Computed values

r²SCAN+rVV10 predicts that a substrate-free ZrO2 film with a thickness of 6 cation layers, cut parallel to the (100) plane of the polar Pca21 crystal (polar axis c, with 1 × (O added as a peroxide) on each face per 26 Å² cell) (remark: not checked against measurements; it may have no barrier to the lower form; only metastable) has a mean Bader charge of the cations in cation layer 1, counted inward from the surface and averaged over the two faces of 2.62 e, a mean Bader charge of the cations in cation layer 2, counted inward from the surface and averaged over the two faces of 2.68 e and a mean Bader charge of the cations in cation layer 3, counted inward from the surface and averaged over the two faces of 2.68 e.
r²SCAN+rVV10 predicts that a substrate-free HfO2 film with a thickness of 6 cation layers, cut parallel to the (001) plane of the polar Pca21 crystal (polar axis c, with 4 H2O taken up on each face and 1 × (H⁺ taken off on the positive face and H⁺ added on the negative face) per 26 Å² cell) (remark: not checked against measurements) has a ⟨q_Bader⟩ of cations in cation layer 1 (numbered from the surface that P points to) of 2.66 e, a ⟨q_Bader⟩ of cations in cation layer 2 (numbered from the surface that P points to) of 2.66 e, a ⟨q_Bader⟩ of cations in cation layer 3 (numbered from the surface that P points to) of 2.66 e, a ⟨q_Bader⟩ of cations in cation layer 4 (numbered from the surface that P points to) of 2.66 e, a ⟨q_Bader⟩ of cations in cation layer 5 (numbered from the surface that P points to) of 2.66 e and a ⟨q_Bader⟩ of cations in cation layer 6 (numbered from the surface that P points to) of 2.67 e.
r²SCAN+rVV10 predicts that a free-standing (112) film of 8 cation layers cut from tetragonal (P42/nmc) Hf0.5Zr0.5O2 (indexed on a 3.6 × 3.6 × 5.2 Å cell, Hf and Zr in alternate planes, 2×1 cell, bare) (remark: not checked against measurements; it may have no barrier to the lower form; only metastable) has a mean Bader charge of the cations in cation layer 1, counted inward from the surface and averaged over the two faces of 2.59 e, a mean Bader charge of the cations in cation layer 2, counted inward from the surface and averaged over the two faces of 2.64 e, a mean Bader charge of the cations in cation layer 3, counted inward from the surface and averaged over the two faces of 2.69 e and a mean Bader charge of the cations in cation layer 4, counted inward from the surface and averaged over the two faces of 2.68 e.